Simulation summary

The reaction Si-H* + Si3H8 → Si-SiH(SiH3)2* + H2 on Si(100) (2×1) reconstructed surface with every dimer atom capped by one H (supercell area of 1.18 nm²) was studied in r²SCAN+rVV10, where its length of the new Si-Si bond in the product equals 2.35 Å.
Ir on Zr's site in ZrO2 (Pca21) was studied in DFT-r2SCAN (remark: the spin is unsure), where its unpaired-spin count for q = +3 equals 2, its unpaired-spin count for q = +2 equals 3, its unpaired-spin count for q = +1 equals 2, its unpaired-spin count for q = 0 equals 1, its unpaired-spin count for q = -1 equals 0.0 and its unpaired-spin count for q = -3 equals 0.0.
an adlayer of acac on Al-terminated RuAl(100) (1.07 nm² cell, acac: acetylacetonate) was studied in rev-vdW-DF2, where its work function of the adsorbate-covered surface at 0.9 per nm² equals 3.94 eV, its average Bader charge per adsorbate at a coverage of 0.9 nm⁻² equals -2.34 e, its work function of the adsorbate-covered surface at 2.8 per nm² equals 3.03 eV, its average Bader charge per adsorbate at a coverage of 2.8 nm⁻² equals -1.47 e, its work function of the adsorbate-covered surface at 3.7 per nm² equals 2.61 eV and its average Bader charge per adsorbate at a coverage of 3.7 nm⁻² equals -1.49 e.
Within harmonic transition-state theory on rev-vdW-DF2, the Ir(C2H4)(CO)3* fragmentation step giving Ir(CO)3* + C2H4* on an IrAl(110) slab with an Al/Ir mixed termination (remark: this method missed its lab check on barriers; the barrier may be too low, as DFT didn't follow the whole path; the barrier may be far too high, as the path may not begin at the reactant's lowest pose) is found to have a base-10 logarithm of the forward reaction rate constant in s⁻¹ at 200 °C of 5.9, a base-10 logarithm of the forward reaction rate constant in s⁻¹ at 300 °C of 7.3, a base-10 logarithm of the forward reaction rate constant in s⁻¹ at 400 °C of 8.3 and a log10 of the reverse reaction rate per site in s⁻¹ at unit coverages and 300 °C of 2.8.
Within r²SCAN+rVV10, the etch step *RuOF2 + *F → RuOF3(g) (the Ru is an adatom, and takes F from the terrace) on Ru(0001) with a terrace F coverage of 4.0 nm⁻² (cell area 1.01 nm²) (remark: not checked against measurements; other bonds change too) is found to have an activation barrier of 0.51 eV and an energy barrier of the back reaction from the adsorbed products of 0.42 eV.
Within DFT-HSE06, the Σ51 (551)[1-10] symmetric tilt grain boundary in rock-salt MgO (remark: from thin grains and few k-points, so it can be tenths of an eV off; a lower structure may exist) is found to have a computed bandgap of 4.92 eV, a highest occupied level relative to the bulk VBM of 0.09 eV and an energy of the lowest empty state relative to the bulk conduction-band edge of -1.52 eV.
Within PBEsol on r²SCAN geometries, the recoil ejection of Si from the surface of bare α-quartz SiO2(0001), closed by siloxane bridges (kick along the outward normal to the Si atom, which has 4 Si-O bonds to the surface and lies 0.63 Å below the highest atom, 1.44 nm² cell at 0 K) (remark: not checked against measurements) is found to have a ΔE for removal of neutral Si to infinity (all atoms frozen) of 21.22 eV.
A P interstitial (P_{i}) in GaN (at the chemical-potential limit giving the lowest formation energy, Δμ(P) = -0.78 eV (elemental reference)) was studied in r²SCAN with HSE06 band edges (remark: a lower state may be missing; an unsure finite-size correction; not checked against measurements), where its energy of formation for net charge +4 with the electron chemical potential at the VBM equals 2.03 eV and its energy of formation for net charge +3 with the electron chemical potential at the VBM equals 2.74 eV.
Within G0W0 from r²SCAN + r²SCAN relaxation energies, a Ga substitutional on Al (Ga_{Al}) in Al2MgO4 spinel (#227) (remark: a charge may not be stable; the host's gap may be too narrow; not converged with the cell's size; not checked against measurements) is found to have a transition level (0/2-) above E_v of 8.08 eV.
the decomposition of adsorbed SiHN(C(CH3)(NCH3))(CH3) to adsorbed N,N'-dimethylacetamidinate and adsorbed SiH over the Ru/Si-terminated (110) surface of RuSi in the CsCl structure (Me-amd: N,N'-dimethylacetamidinate) was studied in harmonic transition-state theory on RPBE//rev-vdW-DF2, where its base-10 logarithm of the forward reaction rate constant in s⁻¹ at 200 °C equals 5.7, its base-10 logarithm of the forward reaction rate constant in s⁻¹ at 300 °C equals 6.9, its base-10 logarithm of the forward reaction rate constant in s⁻¹ at 400 °C equals 7.7 and its log10 of the reverse reaction rate per site in s⁻¹ at unit coverages and 300 °C equals 10.3.
Dicarbonyl(methylcyclopentadienyl)(nitrosyl)molybdenum adsorbed on a full inhibitor layer of butanethiol (bound by BuSH → C4H9S* + ½ H2; 5.9 per nm²), less one molecule per cell, on bare Mo(110) (1.54 nm² cell, gas at 10 Pa) was studied in transition-state theory on r²SCAN+rVV10 (remark: not checked against measurements; it binds more strongly between the inhibitors; with estimated vibrations), where its lg θ_eq for molecular adsorption at 250 °C, with no reactions considered equals -8.9.
Within DFT-PBEsol, perovskite SrTiO3 with 3 Ba for Sr in 4 formula units (lowest arrangement found, (001) film at -3% biaxial strain, space group P4mm, pseudocubic axes a ≤ b, single domain at 0 K and fixed strain) (remark: the same calculation in r2SCAN+rVV10 missed its lab check; for one orientation of the dopants; the cell is polar, so this may be a frozen ferroelectric's response; omits the quantum motion that keeps real SrTiO3 non-polar) is found to have a directionally averaged static relative permittivity ε_r of 58.3, a static ε_r perpendicular to the film surface of 22.7, a static dielectric constant ε_0 in the a direction of 76.1, a total (electronic + ionic) dielectric constant along b of 76.1 and a static relative permittivity along the c axis of 22.7.
Au2Y3 (#127) (geometry optimized at the r²SCAN level) was studied in r²SCAN+SOC + Boltzmann transport with a constant relaxation time (remark: the same calculation in r2SCAN missed its lab check on Hall coefficients for a constant mean free path), where its ordinary low-field Hall coefficient R_H for B ∥ a at 295 K (negative for electrons) equals 0.314 ×10⁻¹⁰ m³/C, its ordinary Hall resistivity per unit field ρ_H/B at 295 K for weak B along c (negative for electron-like conduction) equals 26.8 ×10⁻¹⁰ m³/C and its low-field ordinary Hall constant at 295 K, averaged over field directions (positive if hole-like) equals 9.13 ×10⁻¹⁰ m³/C.
Within r²SCAN with HSE06 band edges, a F substitutional on O (F_{O}) in cuprite Cu2O (at the chemical-potential limit giving the lowest formation energy, Δμ(F) = -2.8 eV, Δμ(O) = -1.57 eV (elemental references)) (remark: not checked against measurements) is found to have an energy of formation for net charge +1 with the electron chemical potential at the VBM of 1.56 eV, an energy of formation for net charge 0 with the electron chemical potential at the VBM of 1.58 eV, an energy of formation for net charge -1 with the electron chemical potential at the VBM of 2.58 eV and an energy of defect formation with the Fermi level at the gap centre of 1.56 eV.
Within r²SCAN+SOC, Rh3Te2 (#63) (r2SCAN-relaxed structure, a < c < b) is found to have a Fermi velocity averaged over the Fermi surface of 4.38 ×10⁵ m/s.
atomic boron (one atom) on a freestanding monolayer h-BN nanosheet with a single N-site vacancy (the relaxed defect's two sides differ, and one is called the upper) was studied in HSE06-D3(BJ) on r²SCAN+rVV10 geometries (remark: barely checked against measurements), where its binding energy at the most stable site (relative to the free atom, positive if bound) equals 7.24 eV and its energy relative to an adatom on the pristine sheet (at its deepest site) equals -6.65 eV.
the reaction CH3CH2C* → CH3CHC* + H* on N-terminated ε-TaN(10-11) was studied in RPBE//rev-vdW-DF2 (remark: the barrier may be too low, as DFT didn't follow the whole path), where its transition-state energy relative to the adsorbed reactant equals 0.57 eV.
aqueous [Cu(C4H13N3)(H2O)2]²⁺ (square pyramidal, doublet, ligand bound by 3 amine N; ligand, in any protonation state: diethylenetriamine) was studied in ωB97M-V/SMD//B3LYP-D4 with no outer waters, where its HOMO energy equals -9.667 eV, its ε_LUMO (orbital may be diffuse) equals -0.484 eV, its ΔE_solv (continuum model) equals -814.0 kJ/mol and its dipole moment (origin at the center of mass) equals 5.54 D.
vacancy-compensated Sc-doped Pca2₁ ZrO2, Sc on 6.25% of cation sites and vacancies on 1.56% of O sites ((111) film, -2% biaxial strain, Zr30Sc2O63 SQS cell, homogeneous polarization switching via Pbcm with O crossing the cation planes) was studied in DFT-r2SCAN (remark: not checked against measurements), where its ferroelectric switching barrier equals 131.7 meV per formula unit, its ΔE between final and initial polarization states, E_final − E_initial, with dopants kept on their original sites equals 6.2 meV per formula unit and its c-axis spontaneous polarization, half the polarization change on switching equals 66.6 μC cm⁻².
Within r²SCAN+rVV10//rev-vdW-DF2, the reaction NiCl2* + SiH3* → NiCl* + SiH3Cl* on Ni-terminated δ-Ni2Si(100) (axes b < a < c) (remark: this method puts whole depositions too far uphill) is found to have a Δ_rE for separately adsorbed species of 0.45 eV.
Within B3LYP-D4/C-PCM, the second saddle point along the reaction path for Ga–Sb bond rupture by H3PO4 in water-solvated Ga(OH)2(H2O)-SbH2 (cluster model for GaSb) (3 further explicit waters, etchant at 1 mol/L, a path on which the metal first binds the new group; at this point: 2 H transfers) is found to have a r(Ga–Sb_leaving) of 2.616 Å and an imaginary frequency (absolute value) of 846 cm-1.
polar orthorhombic (Pca21) HfO2 with Gd on 6.25% of the cation sites and compensating vacancies on 1.56% of the O sites ((001) film at 0% biaxial strain, one quasi-random Hf30Gd2O63 cell) was studied in DFT-PBEsol (remark: not checked against measurements), where its mean static k value at fixed strain equals 22.5, its ε_⊥ (static, normal to the film plane, fixed strain) equals 23.3, its average high-frequency dielectric constant ε_∞ equals 5.08, its static dielectric constant along the long a axis at fixed strain equals 20.0, its strain-clamped static dielectric constant ε_bb equals 24.4 and its clamped static relative permittivity along the polar axis c equals 23.3.
Carbon trapped by the nickel vacancy in AlNi3 (#221) was studied in PBEsol on rescaled r²SCAN geometries (remark: not checked against measurements; run without spin, though r2SCAN would give the crystal moments), where its log10 of the vacancy concentration per host atom required to trap 50% of the C at 100 °C equals -2.5, its log10 of the vacancy concentration per host atom required to trap 50% of the C at 400 °C equals -1.8 and its log10 of the vacancy concentration per host atom required to trap 50% of the C at 800 °C equals -1.5.
Within harmonic transition-state theory on RPBE//rev-vdW-DF2, the reaction TiNF* + H* → TiN* + HF* on N/Ti-terminated TiN(100) (remark: freeing the products takes more than this barrier; a reactant or product has no intact minimum) is found to have a log10 of the forward rate constant in s⁻¹ at 200 °C, per site at unit coverages of -7.1, a log10 of the forward rate constant in s⁻¹ at 300 °C, per site at unit coverages of -3.6 and a log10 of the forward rate constant in s⁻¹ at 400 °C, per site at unit coverages of -1.1.